Computed values

BEEF-vdW on rev-vdW-DF2 geometries predicts that an ordered monolayer of the aminosilane C10H17NSi (O-H* + R-SiMe2(NMe2) → O-SiMe2R* + HNMe2, R = phenyl) on OH-terminated 4H-SiC(0001), one OH per outermost Si atom (molecules packed at 2.44 per nm², 1 to a cell) (remark: this kind of calculation missed its lab check; on the hexagonally stacked one of this polytype's two terraces; such changes were mostly too negative; the uncoated slab has two close forms, which differ in work function) has a work function change upon coating (vacuum level shift, no band bending) of -0.16 eV.
r2SCAN ΔSCF on r2SCAN+rVV10 geometries gives a C atom (bonded to H and 2 C; one of 5 alike) of intact adsorbed aniline on amorphous Si₃N₄ surface with F and NH densities of 4.3 and 4.3 nm⁻², respectively (coverage = 0.86/nm2) (remark: not checked against measurements; one small patch, and a learned potential made the glass; the surface is metastable, as it has a lower form) a C 1s XPS chemical shift vs. C bonded to H and 2 C in gaseous aniline, mean of 5 such atoms of 0.04 eV, an initial-state part of the C 1s shift (relative to C bonded to H and 2 C in gaseous aniline, a mean over 5 such atoms) of 1.10 eV and a final-state (screening) part of the C 1s shift (relative to C bonded to H and 2 C in gaseous aniline, a mean over 5 such atoms) of -1.06 eV.
r2SCAN gives strontium at the hafnium position complexed with an oxygen monovacancy in monoclinic hafnium oxide (charge -2, on the O site with 3 Hf at 2.04 to 2.14 Å, atom: Hf with 6 O at 2.07 to 2.38 Å, 2.0 Å from the defect) (remark: the vacancy's electrons may be shared out unevenly) a net Bader charge on Hf in the ground state of 1.97 e and a defect-induced change in the Bader charge on hafnium of -0.68 e.
HSE06 predicts that antimony at the yttrium position in cubic yttrium oxide [Ia3̄] (charge -3, spin 1/2, on the Y site with 6 O at a mean 2.28 Å, about C2 symmetry, nucleus: O with 3 Y at 2.12 to 2.19 Å, 3.32 Å from the atom with the most spin, mean of 2 alike) (remark: this charge is never the stable one) has a ¹⁷O principal hyperfine coupling constant (smallest in magnitude) of -2.71 MHz, an intermediate-magnitude principal value of the ¹⁷O hyperfine tensor of -2.88 MHz, a ¹⁷O principal hyperfine coupling constant (largest in magnitude) of -5.35 MHz and a core spin-polarisation contribution to A_iso(¹⁷O) of 0.47 MHz.
B3LYP-D4/C-PCM predicts that the aqueous cleavage of the Si-Ge bond of Si(OH)F2-GeH3 (a cluster model of SiGe) by water (3 further explicit waters, in pure water, associative path) (remark: this method missed its lab check; ωB97M-V's barriers for Ge and SiGe are far above those from measured etch rates) has a free energy rise between the two structures that determine the ωB97M-V barrier (25 °C) of 79.3 kJ mol⁻¹.
PBE0-D3(BJ)/SMD//B3LYP-D4 gives the Si-Si bond of SiF₂-Si on an edge of an H-terminated ten-atom silicon cluster (a (100) surface model), oxidized by H₂O₂ in the presence of F⁻ in water (stepwise oxidation by 1 molar preassociated etchant with 3 added explicit waters) (remark: this method missed its lab check) a reactant-complex free energy at 25 °C, referenced to the free reactants of 17.8 kJ mol⁻¹, a Gibbs free energy change at 25 °C from the separated reactants to transition state 1 (Si-F bond-forming step) of 22.0 kJ mol⁻¹, a G(adduct intermediate) − G(separated reactants) at 25 °C of -4.5 kJ mol⁻¹, a Gibbs energy of the second transition state relative to the separated reactants (2 Si-O bonds form, Si-Si breaks, O-O breaks and 3 H transfers, 25 °C) of 48.9 kJ/mol and a ΔG(separated reactants → product complex) at 25 °C of -503.3 kJ mol⁻¹.
r2SCAN gives an O vacancy with 2 N in place of 2 O beside it near the interface of Al2O3 on Si(001) (a-Al₂O₃, 0.2 Å from interface 1 = upper Si(001) surface in contact with Al₂O₃) (remark: one site in one model; includes a wider rearrangement of the stack; its rebonding leaves an atom further out short of a bond; the same calculation in HSE06 missed its lab check) a +1/-2 CTL with respect to the VBM of Si of 0.07 eV.
RPBE//rev-vdW-DF2 predicts that tmeda adsorbed on Al-terminated NiAl(100) (tmeda: tetramethylethylenediamine) (remark: the same calculation in rev-vdW-DF2 missed its lab check) has an adsorption energy E_ads (negative = bound) of -0.17 eV and a ΔEf (vs. CH₄(g), NH₃(g), H₂(g)) of 6.99 eV.
r2SCAN gives indium at the gallium position complexed with a fluorine interstitial in wurtzite gallium nitride (charge -1, Cs symmetry, local vibrational mode: the 5th highest of 7 found about its light atoms, in a phonon gap) (remark: further local modes may be missing) a KE(defect F)/KE(mode) of 0.73, a fraction of the mode's kinetic energy on one N atom 2.32 Å from the defect F atom of 0.04, a fraction of the mode's kinetic energy on one N atom 2.33 Å from the defect F atom of 0.04, a fraction of the mode's kinetic energy on one N atom 2.42 Å from the defect F atom of 0.03, a fraction of the mode's kinetic energy on one N atom 2.46 Å from the defect F atom of 0.03 and a fraction of the mode's kinetic energy on one N atom 2.45 Å from the defect F atom of 0.02.
transition-state theory on ωB97M-V//r2SCAN+rVV10 gives the ligand transfer F* + NbCl5 → Cl* + NbFCl4, which hands Cl to a top Si atom (originally bonded to 3 O and 1 F) on am-SiO₂ with 4.1 F per nm² of surface (cell area 1.45 nm²) (remark: r2SCAN+rVV10 missed its lab check on barriers; one patch of a glass that a learned potential made; the surface is metastable, as it has a lower form) a log10 of the rate of passing over the activation barrier in s⁻¹ per available site, gas reactant at 1 Torr, 150 °C of -7.7, a log10 of the rate of passing over the activation barrier in s⁻¹ per available site, gas reactant at 1 Torr, 250 °C of -6.3, a log10 of the rate of passing over the activation barrier in s⁻¹ per available site, gas reactant at 1 Torr, 350 °C of -5.3, a log10(k/s⁻¹) from the adsorbed state at 150 °C of -3.6, a log10(k/s⁻¹) from the adsorbed state at 250 °C of -0.7 and a log10(k/s⁻¹) from the adsorbed state at 350 °C of 1.3.
rev-vdW-DF2 on r2SCAN+rVV10 geometries gives free-standing monolayer 1H-MoS2 with a vacancy of one Mo and all its six S neighbours (periodic model of the sheet, 74 atoms per cell) a total magnetic moment μ_tot (spin contribution) of 6 Bohr magnetons.
HSE06 predicts that S on N's site in wurtzite AlN [P63mc] (charge 0, spin 1/2, about Cs symmetry, nucleus: Al with 3 N at 1.88 to 1.89 Å and 1 S at 2.31 Å, with the most spin) has a ²⁷Al nuclear quadrupole coupling constant (NQCC) of 5.38 MHz, an asymmetry parameter of the electric-field-gradient (EFG) tensor of 0.62, a Voronoi atomic spin population ρ of 0.279 electrons, an integrated s spin density inside the atomic PAW sphere of 0.025 electrons, a local p-channel spin population (PAW-sphere projection) of 0.065 electrons and a d-projected spin magnetization within the atom's PAW sphere of 0.024 electrons.
G0W0@ωB97X-D3(BJ)//ωB97X-D3(BJ) predicts that gaseous ZnMe(OSiMe3) (name: methyl(trimethylsiloxo)zinc) (remark: not checked against measurements) has an electron binding energy of occupied level 2, numbered downward from the highest with degenerate levels taken together of 11.0 eV, an electron binding energy of occupied level 3, numbered downward from the highest with degenerate levels taken together of 11.7 eV, an electron binding energy of occupied level 4, numbered downward from the highest with degenerate levels taken together of 12.7 eV, an electron binding energy of occupied level 5, numbered downward from the highest with degenerate levels taken together of 13.3 eV, an electron binding energy of occupied level 6, numbered downward from the highest with degenerate levels taken together of 13.7 eV and an electron binding energy of occupied level 7, numbered downward from the highest with degenerate levels taken together of 14.0 eV.
binary-encounter-Bethe (BEB) theory on Hartree-Fock orbitals with an ωB97M-V threshold predicts that gaseous SiMe(OEt)3 (name: triethoxy(methyl)silane) (remark: this method missed its lab check) has a peak total electron-impact ionisation cross-section of 25.2 Å².
PBEsol ΔSCF on r2SCAN+rVV10 geometries predicts that a surface Ta atom (bonded to 5 N, and to C of the adsorbate; 0.6 Å below the adsorbate-free surface's top heavy atom; one of 2 alike) beside intact adsorbed benzene on clean (100) facet of the cubic polymorph of TaN (distorted structure) (coverage = 0.65/nm2) (remark: its lab check passed, but had no case like this; the thin slab distorts; the surface is metastable, as it has a lower form; the slab is probably too thin, so it may be 0.4 eV off; its calibration, in a metal, may not carry over) has a Ta 4f7/2 core-level binding energy relative to EF (calibrated against one experimental peak) of 23.62 eV.
PBEsol on r2SCAN geometries gives an extra Ta atom in hydrogenated amorphous silicon carbonitride (SiCN:H) with 39% H (charge +1, Fermi level at mid-gap, mean over cells' lowest sites) (remark: not checked against measurements; the glass is a bond-switching model; this method may prefer other sites) an insertion energy relative to bulk Ta of 2.18 eV and a solution energy relative to an isolated Ta atom of -6.76 eV.